Task: estimate the DFT-PBEsol result for scandium tantalate (#30) (under uniaxial strain of -1.6% in the [001] direction).
Answer: wavenumber of the lowest-lying optical phonon at the Brillouin zone centre (negative if imaginary) 131.3 cm⁻¹

Q: What does DFT-PBEsol give for B2 MgSc (#221) (under uniaxial strain of +1% in the [110] direction)?
A: The computed band-gap energy is 0.00 eV.

Q: What does PET-OMat-S (machine-learned potential) give for VNiSi (#216)?
A: The wavenumber of the lowest-lying optical phonon at the Brillouin zone centre (negative if imaginary) is 281.1 cm⁻¹.

Q: What does PET-OMAD-S (machine-learned potential) give for tetragonal silver thiogallate?
A: The wavenumber of the lowest-lying optical phonon at the Brillouin zone centre (negative if imaginary) is 35.23 cm⁻¹.

Task: estimate the PET-OMAD-S (machine-learned potential) result for Sc₃AlN₄ (#65) (biaxial ε∥ = -1.6%, (001) plane) (remark: without LO-TO splitting).
Answer: highest phonon wavenumber at q = 0 (without LO–TO splitting) 727 cm⁻¹

Q: What does PET-OMat-S+D3(BJ) (machine-learned potential) give for Sr₃AsCl₃ (#221) (remark: without LO-TO splitting)?
A: The highest phonon wavenumber at q = 0 (without LO–TO splitting) is 182 cm⁻¹.

Task: estimate the DFT-PBE result for Pb₂ZrSnO₆ (#25) (biaxial ε∥ = +1%, (001) plane).
Answer: lattice constant a 4.190 Å, unit cell dimension b 8.330 Å, cell length c 4.201 Å, density 8.158 g/cm3, average nearest-neighbor distance 2.149 Å and minimum first-shell distance around Zr 1.978 Å

Q: What does DFT-PBEsol give for Hf₃Ge₃N₈ (#166)?
A: The atomic volume is 11.6 Å³ per atom.

Task: estimate the DFT-r2SCAN result for BaSrZr₂O₆ (#38).
Answer: computed band-gap energy 3.83 eV

Q: What does PET-OMat-S+D3(BJ) (machine-learned potential) give for Sc3Y2Al3N8 (Cm) (-2.4% biaxial strain in the (010) plane, other dimensions held)?
A: The strain energy Es is 17.90 meV per atom and the average in-plane stress (σxx + σyy)/2 (tensile > 0) is -11.62 GPa.

Task: estimate the DFT-r2SCAN result for Cd3S2Se (P3m1).
Answer: harmonic average of the effective mass of holes over crystal directions 0.367 m0

Q: What does r2SCAN+rVV10 give for B₂NP (#8) (under uniaxial strain of +2.4% in the [001] direction)?
A: The strain energy Es is 7.472 meV per atom and the uniaxial stress (+ tensile, − compressive) is 10.53 GPa.

Q: What does DFT-r2SCAN give for a sheet of GeS (-1.2% biaxial strain in its plane)?
A: The valence band maximum below the vacuum level is 5.32 eV.

Q: What does SevenNet-l3i5 (machine-learned potential) give for Al3Ti2 (R-3m)?
A: The C44 is 16.92 GPa, the Hill-averaged Poisson ratio is 0.426, the vL (polycrystal) is 5.201 km/s, the polycrystalline shear wave velocity is 1.869 km/s and the elastic-constant Debye temperature TD is 246.5 K.

Task: estimate the DFT-PBEsol result for InGa₃Sb₃As (#8).
Answer: Sb-site bond length averaged over the 4 nearest neighbours 2.682 Å

Q: What does DFT-PBEsol give for MnVSi₂ (#4)?
A: The DOS within ~0.2 eV of EF is 0.799 states/eV per atom, the spin polarization near the Fermi level is 2.24 % and the maximum spin magnetic moment on a single atom is 0.692 Bohr magnetons.

Q: What does DFT-PBE give for ruthenium monosilicide (#198) (same cell size and shape as CoSi)?
A: The Hill-averaged Poisson ratio is 0.335, the vL (polycrystal) is 8.887 km/s, the polycrystalline shear wave velocity is 4.424 km/s and the elastic-constant Debye temperature TD is 667.3 K.

Task: estimate the DFT-r2SCAN result for CoTi (Pm-3m) (on the lattice of CoAl) (remark: doubtful; without LO-TO splitting).
Answer: highest phonon wavenumber at q = 0 (without LO–TO splitting) 318 cm⁻¹

Q: What does MACE-MPA-0 (machine-learned potential) give for fcc gallium?
A: The C11 is 48.15 GPa, the C12 is 49.90 GPa and the C44 is 7.69 GPa.

Task: estimate the AM05 result for copper(I) oxide (#224) (biaxial ε∥ = +1.2%, (001) plane).
Answer: wavenumber of the lowest-lying optical phonon at the Brillouin zone centre (negative if imaginary) 55.47 cm⁻¹

Task: estimate the GLLB-SC result for an atomically thin sheet of PbHgSe₂ (in-plane strain: -1.5%, biaxial).
Answer: harmonic average of the effective mass of holes over crystal directions 0.147 m0

Task: estimate the DFT-PBE result for Ga₂AlNAs₂ (#119).
Answer: atomic volume 19.1 Å³ per atom

Task: estimate the DFT-PBE result for SnGeSi₂P₄ (#82).
Answer: DOS within ~0.2 eV of EF 0.252 states/eV per atom

Q: What does DFT-PBE give for MnFeSe₂ (#164) (-2.4% strain along [0001], no Poisson relaxation)?
A: The ⟨vF⟩ is 3.110 10⁵ m/s, the maximum spin magnetic moment on a single atom is 3.630 Bohr magnetons, the strain energy Es is 4.880 meV per atom and the uniaxial stress (+ tensile, − compressive) is -3.761 GPa.

Q: What does DFT-PBEsol give for IrCu3 (Pmm2)?
A: The ⟨vF⟩ is 3.809 10⁵ m/s, the modulus of rigidity (Hill average) is 57.13 GPa, the Hill-averaged Young's modulus is 157.2 GPa, the Hill-averaged Poisson ratio is 0.376, the vL (polycrystal) is 4.700 km/s and the polycrystalline shear wave velocity is 2.098 km/s.

Q: What does DFT-r2SCAN give for InAg₃O₂ (#67) (2 GPa)?
A: The atomic volume is 17.5 Å³ per atom.

Task: estimate the MACE-MPA-0 (machine-learned potential) result for ScMg₂TaO₆ (#225) (remark: without LO-TO splitting).
Answer: highest phonon wavenumber at q = 0 (without LO–TO splitting) 903 cm⁻¹

Q: What does vdW-DF-cx give for WMoN2 (P-3m1) (remark: doubtful: it includes the strain energy of another functional's geometry)?
A: The E − E(P6̄m2 order, 12% unlike pairs) is -2.972 meV per atom.

Q: What does DFT-PBEsol give for beryllium hydride (#152)?
A: The formation energy is -0.05 eV atom⁻¹.
In experiments on BeH2 (phase not stated), the formation enthalpy is -4.55 kcal/mol (298 K).

Q: What does DFT (LDA) give for wurtzite AlN (P63mc)?
A: The wavenumber of the lowest-lying optical phonon at the Brillouin zone centre (negative if imaginary) is 239.6 cm⁻¹, the direction-averaged optical dielectric constant is 4.471, the long-wavelength refractive index n∞ averaged over polarisation directions is 2.115 and the birefringence n∥ − n⊥ relative to the optic axis is 0.052.
In experiments on it, the electronic permittivity is 4.6 and the refractive index is 2.15 (wurtzite, 300 K, infrared).

Task: estimate the DFT-PBE result for AgY₂Ge₂ (#127) (same cell size and shape as MgY₂Ge₂).
Answer: DOS within ~0.2 eV of EF 0.543 states/eV per atom

Q: What does DFT-PBEsol give for Na₆CdI₈ (#225)?
A: The Hill-averaged Poisson ratio is 0.264, the vL (polycrystal) is 2.476 km/s, the polycrystalline shear wave velocity is 1.402 km/s and the elastic-constant Debye temperature TD is 142.5 K.